First-principles data

Q: What does PBEsol on r²SCAN+rVV10 geometries give for a freestanding rutile-type TiO2 (P42/mnm) nanosheet with (110) faces and a thickness of 6 cation layers (bare 2×1 supercell of 38 Å² with 1 Zr substituting for Ti, dopants in the surface cation layer) (remark: not checked against measurements)?
A: The solution energy (taking up monoclinic ZrO2 and giving off rutile TiO2) is 0.703 eV per Zr and the change on doping in the vacuum-level step (face near the dopants minus far face) is -0.32 eV.